| Compound | Space group | System | Functional | Calculated minimum direct band gap [eV] |
|---|---|---|---|---|
| RbLiBr2 | Immm | (100) surface, 4.3 Å film | PBEsol+D3 | 4.463 |